Calculated properties

TaSi (space group No. 65) was studied in LAK, where its electronic density of states near the Fermi level (within about 0.2 eV) equals 0.377 states/eV per atom and its average vF equals 8.872 10⁵ m/s. C7Br5N (space group No. 7) was studied in HSE06+D3, where its d_avg (Br site to first-shell neighbours) equals 1.850 Å. Within HSE06@PBE, Ba2HfO4 (space group I4/mmm) (+1% biaxial strain in the (110) plane) is found to have a calculated minimum direct band gap of 5.151 eV. Within MS-PBEl, SbB4N5 (space group I-4) is found to have a conduction-band effective mass of 0.55 m_0. Within HSE06, Ga2TeSe4 (space group No. 87) (-1% uniaxial deformation along [001]) is found to have a conduction-band effective mass of 0.26 m_0. C11H17NO3 (space group No. 1) (+0.75% uniaxial deformation along [001]) was studied in DD-r2SCANH, where its calculated minimum direct band gap equals 7.781 eV. Within HISS, C18H10Cl2 (space group No. 2) (P = 3 GPa) (remark: doubtful) is found to have a conduction-band effective mass of 3.36 m_0. Within r2SCAN, CaIn2PbCl6 (space group No. 146) is found to have a formation energy per atom of -1.59 eV atom⁻¹. Ba4ZrTaRu2O12 (space group R-3m) (-1% biaxial strain in the (0001) plane) was studied in MACE-MPA-0 (machine-learned potential), where its mean atomic volume equals 14.7 Å3/atom. Within SevenNet-l3i5 (machine-learned potential), CaAgSe2 (space group P4/mmm) (remark: without LO-TO splitting) is found to have a highest Γ-point phonon frequency of 233 1/cm. Pd8Te (space group No. 139) (+2.25% axial strain along [110] at fixed cross-section) was studied in GFN1-xTB (tight binding), where its strain energy equals 4.817 meV atom⁻¹ and its uniaxial stress σ (positive in tension) equals 3.599 GPa. Within PBEsol, V3Fe4 (space group No. 139) (+1% (001) biaxial strain) (remark: doubtful) is found to have an εzz (z normal to the (001) plane) of -0.824 %.